DFT results

Formula & Symmetry & System & Functional & Calculated smallest direct gap [eV] \\
\hline
GeSi7 & Cm & started as Cm & r2SCAN0 & 2.321 \\
Hf2GeO6 & P-3m1 & - & LDA (VWN) & 2.163 \\